Hg4Se3Te (space group P3m1); SevenNet-0+D3(BJ) (machine-learned potential); lowest Γ-point phonon frequency excluding acoustic modes (imaginary reported as negative) 10.06 cm^-1
ZnCd3S4 (space group P-43m), 6 GPa; LDA; lowest Γ-point phonon frequency excluding acoustic modes (imaginary reported as negative) 36.95 cm^-1; ε∞ (isotropic average) 6.418
LiNa2SbO4 (space group P-6m2), (0001)-plane biaxial strain: -1%; GGA-PBEsol; lowest Γ-point phonon frequency excluding acoustic modes (imaginary reported as negative) 105.4 cm^-1
Hg2BaSi2Se7 (space group Pc); PET-MAD-S 1.6 (machine-learned potential); lowest Γ-point phonon frequency excluding acoustic modes (imaginary reported as negative) 14.74 cm^-1
K2La2Si3O10 (space group I4/mmm); GGA-PBEsol; lowest Γ-point phonon frequency excluding acoustic modes (imaginary reported as negative) 76.58 cm^-1
hexagonal perovskite rubidium nickel chloride; PET-OMat-S (machine-learned potential); lowest Γ-point phonon frequency excluding acoustic modes (imaginary reported as negative) 19.05 cm^-1
SiGe (space group R-3m); GGA-PBEsol; lowest Γ-point phonon frequency excluding acoustic modes (imaginary reported as negative) 72.58 cm^-1
α-LiGaO2 (space group R-3m), -1.5% uniaxial strain along [0001], other dimensions held; GGA-PBEsol; lowest Γ-point phonon frequency excluding acoustic modes (imaginary reported as negative) 230.9 cm^-1
AsI3 (space group R-3), at 2 GPa; rev-vdW-DF2; lowest Γ-point phonon frequency excluding acoustic modes (imaginary reported as negative) 48.22 cm^-1
ZnCdS2 (space group P-4m2); LDA; lowest Γ-point phonon frequency excluding acoustic modes (imaginary reported as negative) 68.94 cm^-1
La2CoVO6 (space group P4/mmm); PET-OMat-S (machine-learned potential); lowest Γ-point phonon frequency excluding acoustic modes (imaginary reported as negative) -36.20 cm^-1
MgNaAs (space group P4/nmm), -1.5% [100] uniaxial strain, lateral dimensions fixed; r²SCAN; lowest Γ-point phonon frequency excluding acoustic modes (imaginary reported as negative) 84.61 cm^-1; ε∞ (isotropic average) 6.641; long-wavelength index of refraction (isotropic average) 2.577
NaNbO3 (space group Amm2); GGA-PBEsol; lowest Γ-point phonon frequency excluding acoustic modes (imaginary reported as negative) 54.47 cm^-1; ε∞ (isotropic average) 5.350; long-wavelength index of refraction (isotropic average) 2.313
zinc-blende ZnS (space group F-43m), -2% biaxial strain in the (111) plane; WC; lowest Γ-point phonon frequency excluding acoustic modes (imaginary reported as negative) 298.9 cm^-1
Ru6MoW (space group P-6m2); PET-OMAD-S (machine-learned potential); lowest Γ-point phonon frequency excluding acoustic modes (imaginary reported as negative) 92.76 cm^-1
BeZnS2 (space group P3m1); MACE-MPA-0 (machine-learned potential); lowest Γ-point phonon frequency excluding acoustic modes (imaginary reported as negative) 116.9 cm^-1